When the initial uptake of bis(cyclopentadienyl)ruthenium with no inhibitor on clean Ru(0001) compared with amorphous Al₂O₃ with an OH density of 7.2 nm⁻² (precursor at 10 Pa) is calculated with transition-state theory on optB88-vdW//r2SCAN+rVV10 (no better than guessing on published processes) (remark: r2SCAN+rVV10 missed its lab check on sticking probabilities; first steps on ideal surfaces, not a film's selectivity; one patch of a glass that a learned potential made; the slab has a lower form; this approach missed its lab check on selectivity; uptake on Ru(0001) may be too high), the base-10 logarithm of the uptake rate on Ru(0001) relative to Al₂O₃ at 150 °C is 16.9, the base-10 logarithm of the uptake rate on Ru(0001) relative to Al₂O₃ at 250 °C is 14.5 and the base-10 logarithm of the uptake rate on Ru(0001) relative to Al₂O₃ at 350 °C is 12.9.